{"compound": "gaseous Al(OAc)2", "system": "name: bis(acetato)aluminium", "method": "B2GP-PLYP-D3(BJ)//ωB97X-D3(BJ)", "remark": "not checked against measurements", "IP_vert [eV]": 7.04, "adiabatic ionization potential [eV]": 5.40, "vertical electron affinity [eV]": 0.24, "EA (adiabatic, to the rearranged anion) [eV]": 1.18, "vertical detachment energy of the isomerized anion [eV]": 2.83}
{"compound": "gaseous SnH2(OMe2)", "system": "name: (dimethyl ether)dihydridotin", "method": "r2SCAN-D4//ωB97X-D3(BJ)", "remark": "not checked against measurements", "IP_vert [eV]": 7.77, "adiabatic ionization potential [eV]": 7.23, "adiabatic electron affinity (optimised anion fragmented but still loosely held together) [eV]": 0.87, "vertical detachment energy (VDE) of the anion as a loosely bound fragment complex [eV]": 1.54}
{"compound": "gaseous NbOF", "system": "name: fluorooxoniobium", "method": "r2SCAN-D4//ωB97X-D3(BJ)", "remark": "not checked against measurements", "IP_vert [eV]": 8.14, "adiabatic ionization potential [eV]": 8.08, "vertical electron affinity [eV]": 1.10}
{"compound": "gaseous CH2FCF3", "system": "name: 1,1,1,2-tetrafluoroethane", "method": "r2SCAN-D4//ωB97X-D3(BJ)", "remark": "this method's mean absolute error is over its lab check's limit", "IP_vert [eV]": 12.69}